Calculated properties

* Ru(0001), with a quarter layer of O in hcp hollows (2×2), surface Ru atom (bonded to 9 Ru, and to Si of the adsorbate; 1.2 Å below the adsorbate-free surface's top heavy atom) beside reacted SiCl4 (split into Cl2Si (on O and Ru) and 2 × Cl (on Ru)), coverage 0.99 per nm²: PBEsol ΔSCF on r2SCAN+rVV10 geometries (remark: its lab check passed, but had no case like this; other products may be lower) core-level Ru 3d5/2 binding energy (from the Fermi level, calibrated to one measured line) 279.69 eV, core-level Ru 3d5/2 binding-energy shift (relative to the substrate's own line) -0.31 eV
* clean RuAl(110), surface Ru atom (bonded to 6 Al and 4 Ru, and to 2 C and Co of the adsorbate; 0.3 Å above the adsorbate-free surface's top heavy atom; one of 2 alike) beside intact adsorbed CoCp2, coverage 1.00 per nm²: r2SCAN ΔSCF on r2SCAN+rVV10 geometries (remark: its lab check passed, but had no case like this; partly dissociated, with a bond stretched by over 18%; its calibration, in a metal, may not carry over; at best metastable, as a reacted form is lower) core-level Ru 3d5/2 binding energy (from the Fermi level, calibrated to one measured line) 279.11 eV